crystal	symmetry	case	functional	remark	result
Pt2Si	I4/mmm	free-standing 1.43 nm thick (112) film, 7 atomic layers, 300 K, current along [11-1]	PBEsol + non-self-consistent spin-orbit coupling on rescaled r2SCAN geometries	not checked against measurements	ballistic conductance per width 9.90 G₀/nm; ballistic conductance per cross-sectional area 0.540 ×10¹⁵ S/m²; ratio to the bulk's ballistic conductance per area 0.713; ratio to the bulk's conductivity (at the same constant relaxation time) 0.475
MgZn3Se4	P-43m	W on Zn's site, an ordered alloy, with the pure elements as reservoirs	HSE06 hybrid DFT	a hybrid suits this metal reservoir poorly; not checked against measurements	formation energy with Fermi level in mid gap 4.16 eV; most stable charge with Fermi level in mid gap 1 e; formation energy with Fermi level at valence band top (charge +2) 1.59 eV; formation energy with Fermi level at valence band top (charge +1) 2.84 eV; formation energy with Fermi level at valence band top (charge 0) 4.74 eV